DFT results

TiTaMo (space group Cm)
functional: r2SCAN
states at Fermi level with spin-orbit coupling: 1.13 per eV per atom